r2SCAN-D4//PBE0-D3(BJ) predicts that the gas-phase reaction Sc(MeCp)3 + HF → Sc(MeCp)2F + MeCpH (remark: not checked against measurements) has a reaction enthalpy at 298 K of -114.7 kJ/mol. optB88-vdW//PBE0-D3(BJ) gives the gas-phase reaction AlH(CH3)F → AlF + CH4 (remark: not checked against measurements) a reaction enthalpy at 298 K of 43.0 kJ/mol. ωB97M-V//ωB97X-D3(BJ) gives the metathesis reaction Nb(CH₃)₃Cl₂ + Si₂H₆ → NbH(CH₃)₃Cl + SiH₃SiH₂Cl in the gas phase (remark: not checked against measurements) a reaction enthalpy at 298 K of 74.9 kJ/mol, a Gibbs energy of reaction at 100 °C and 1 bar of 65.7 kJ/mol, a Gibbs energy of reaction at 200 °C and 1 bar of 62.4 kJ/mol, a Gibbs energy of reaction at 300 °C and 1 bar of 58.8 kJ/mol and a Gibbs energy of reaction at 400 °C and 1 bar of 55.1 kJ/mol. PBE0-D3(BJ) gives the gas-phase reaction AlH3(N(CH3)3) → AlH3 + N(CH3)3 (remark: the same calculation in ωB97M-V missed its lab check) a reaction enthalpy at 298 K of 136.3 kJ/mol and a reaction entropy at 298 K and 1 bar of 151 J/(mol K). r2SCAN-D4//ωB97X-D3(BJ) predicts that the metathesis reaction ZrCl₄ + SiH₂Cl₂ → ZrHCl₃ + SiHCl₃ in the gas phase (remark: not checked against measurements) has a reaction enthalpy at 298 K of 110.5 kJ/mol. CCSD(T)//ωB97X-D3(BJ) gives the gas-phase reaction between TiBr₄ and SiH₂ yielding the insertion product Ti(SiH₂Br)Br₃ (remark: the same calculation in ωB97M-V missed its lab check on transition metals' reaction enthalpies) a reaction enthalpy at 298 K of -151.3 kJ/mol. optB88-vdW//PBE0-D3(BJ) gives the gas-phase reaction WO2I → WOI + O (remark: not checked against measurements) a reaction enthalpy at 298 K of 734.7 kJ/mol. r2SCAN-D4//PBE0-D3(BJ) predicts that the gas-phase reaction Rh(acac)(cod) + H2 → RhH(cod) + Hacac (acac: acetylacetonato, cod: 1,5-cyclooctadiene) (remark: not checked against measurements) has a reaction enthalpy at 298 K of 183.6 kJ/mol.